First-principles data

With PBEsol on rescaled r²SCAN geometries, we obtain for interstitial N paired with F sitting off-centre in the Ru vacancy in hexagonal Ru (ruthenium metal) (P6_3/mmc) (96-site supercell) (remark: not checked against measurements; may include binding to the vacancy beside F; the interaction reaches far, so further shells and periodic images may matter; only an order of magnitude, with no vibrational entropy) a log10 of the equilibrium pairing constant (the pairs' concentration over the product of the lone atoms', all per host atom, in dilute solution at 100 °C) of 18.1 and a log10 of the equilibrium pairing constant (the pairs' concentration over the product of the lone atoms', all per host atom, in dilute solution at 400 °C) of 10.3.